hcp Ti (30-32)[1-210] symmetric tilt boundary / r2SCAN + Landauer transport (remark: this method missed its lab check; may depend on the cell's size) / specific resistance 1.99 fΩ m² / mean electron reflection probability 54.6 % / ballistic Landauer conductance per unit area 0.2747 ×10¹⁵ S/m²
the Σ9 (221)[1-10] symmetric tilt grain boundary in CsCl-type NiAl / r2SCAN + Landauer transport (remark: this method missed its lab check on pure metals' clean boundaries; a lower structure may exist) / specific resistance 1.11 fΩ m² / mean electron reflection probability 54.2 % / ballistic Landauer conductance per unit area 0.4860 ×10¹⁵ S/m²
(42-63) twin boundary of MoP with the WC structure / LAK + Landauer transport (remark: the same calculation in r2SCAN missed its lab check on pure metals' clean boundaries) / specific resistance 2.77 fΩ m² / mean electron reflection probability 63.5 % / ballistic Landauer conductance per unit area 0.2292 ×10¹⁵ S/m²
bcc Mo(110)/Cl (7.1 atoms/nm²)/bcc Mo(110) interface, written bottom/top, parallel close-packed rows / r2SCAN + Landauer transport (remark: this method missed its lab check on sharp joins of pure metals; an idealized interface) / specific resistance 1.20 fΩ m² / mean electron reflection probability 58.1 % / ballistic Landauer conductance per unit area 0.4845 ×10¹⁵ S/m²
Σ89 (13 3 0)[001] symmetric tilt grain boundary in bcc W / LAK + Landauer transport (remark: the same calculation in r2SCAN missed its lab check) / specific resistance 1.12 fΩ m² / mean electron reflection probability 46.5 % / ballistic Landauer conductance per unit area 0.4151 ×10¹⁵ S/m²
fcc-Cu(111)/rs-TaN(111)/fcc-Cu(111) with an Ta-terminated, 15-atomic-layer TaN film, stack listed bottom to top, 13:9:13 surface unit cells, maximum strain 1.5%, twist between close-packed rows of successive crystals 14° then 14°, leads twinned / PBEsol + Landauer transport (remark: the same calculation in r2SCAN missed its lab check on sharp joins of pure metals; an idealized interface) / specific resistance 3.67 fΩ m² / mean electron reflection probability 80.3 % / ballistic Landauer conductance per unit area 0.2187 ×10¹⁵ S/m²
fcc Rh(111)/hcp Ru(0001) (7 atomic layers)/fcc Rh(111) stack, listed from the bottom up, strained by up to 0.4%, close-packed rows parallel, the two leads twinned / LAK + Landauer transport (remark: the same calculation in r2SCAN missed its lab check on sharp joins of pure metals; an idealized interface) / specific resistance 0.527 fΩ m² / mean electron reflection probability 54.0 % / ballistic Landauer conductance per unit area 1.026 ×10¹⁵ S/m²
(111) interface with fcc Cu below and fcc Ir above, min. energy of 3 small samples, bottom → top, 13:12 in-plane cells, strain ε$_{max}$ = 1.7%, twist θ = 16° between close-packed rows, ~25 at.% randomly swapped between the two interface planes / PBEsol + SOC + Landauer transport (remark: the same calculation in r2SCAN missed its lab check on sharp joins of pure metals; the mixing is imposed, and needn't be stable) / specific resistance 0.686 fΩ m² / mean reflection coefficient for electrons arriving from the bottom Cu layer 35.8 % / average probability that an electron coming from the upper Ir is reflected 62.0 % / ballistic Landauer conductance per unit area 0.7124 ×10¹⁵ S/m²
hcp Re (11-26)[1-100] symmetric tilt boundary / LAK + Landauer transport (remark: the same calculation in r2SCAN missed its lab check) / specific resistance 0.922 fΩ m² / mean electron reflection probability 55.3 % / ballistic Landauer conductance per unit area 0.6003 ×10¹⁵ S/m²
asymmetric 46.8° grain boundary (1 -12 8)/(14 -3 2) (Σ19) in L12 Al3Sc / PBEsol + Landauer transport (remark: the same calculation in r2SCAN missed its lab check on pure metals' clean boundaries) / specific resistance 1.69 fΩ m² / mean electron reflectivity seen from the (1 -12 8) grain 49.3 % / mean electron reflectivity seen from the (14 -3 2) grain 49.7 % / ballistic Landauer conductance per unit area 0.2926 ×10¹⁵ S/m²
hcp Ru(0001) / Lu-terminated C15 Al2Lu(111) junction, stack given from the bottom up, 4/1 in-plane cell matching, maximum strain 0.4%, parallel close-packed rows / r2SCAN + Landauer transport (remark: this method missed its lab check on sharp joins of pure metals; an idealized interface) / specific resistance 2.65 fΩ m² / mean reflection coefficient for electrons arriving from the bottom Ru layer 84.6 % / R̄ (incident from the upper Al$_{2}$Lu) 51.1 % / ballistic Landauer conductance per unit area 0.2559 ×10¹⁵ S/m²
CsCl-type RhAl(110) / NaCl-type TiN(111) (7 atomic planes, N-terminated) / CsCl-type RhAl(110) junction, layers named in order from the bottom, domain matching 6:10:6 in surface cells, strain within 1.7%, close-packed rows offset in azimuth by 19° then 19° relative to the preceding layer / LAK + Landauer transport (remark: the same calculation in r2SCAN missed its lab check on sharp joins of pure metals; an idealized interface) / specific resistance 6.14 fΩ m² / mean electron reflection probability 70.6 % / ballistic Landauer conductance per unit area 0.1150 ×10¹⁵ S/m²
the bcc Mo(110) / Lu-terminated C15 Al2Lu(111) junction, listed from the bottom up, matched at 14:4 surface cells, strained by up to 2.9%, close-packed rows parallel / PBEsol + Landauer transport (remark: the same calculation in r2SCAN missed its lab check on sharp joins of pure metals; an idealized interface) / specific resistance 2.08 fΩ m² / mean reflection coefficient for electrons arriving from the bottom Mo layer 75.3 % / R̄ (incident from the upper Al$_{2}$Lu) 46.9 % / ballistic Landauer conductance per unit area 0.2936 ×10¹⁵ S/m²
the Σ9 (114)[1-10] symmetric tilt grain boundary in rock-salt TiC / r2SCAN + Landauer transport (remark: this method missed its lab check on pure metals' clean boundaries) / specific resistance 7.54 fΩ m² / mean electron reflection probability 70.5 % / ballistic Landauer conductance per unit area 0.09355 ×10¹⁵ S/m²
asymmetric 48.9° grain boundary (1 -4 0)/(-10 -2 7) (Σ51) in CsCl-type RhAl / PBEsol + Landauer transport (remark: the same calculation in r2SCAN missed its lab check on pure metals' clean boundaries) / specific resistance 4.05 fΩ m² / mean electron reflectivity seen from the (1 -4 0) grain 66.0 % / mean electron reflectivity seen from the (-10 -2 7) grain 63.2 % / ballistic Landauer conductance per unit area 0.1595 ×10¹⁵ S/m²
Σ75 (7-51)[11-2] symmetric tilt grain boundary in rock-salt ZrN / r2SCAN + Landauer transport (remark: this method missed its lab check on pure metals' clean boundaries; may not be converged) / specific resistance 1.14 fΩ m² / mean electron reflection probability 56.3 % / ballistic Landauer conductance per unit area 0.4945 ×10¹⁵ S/m²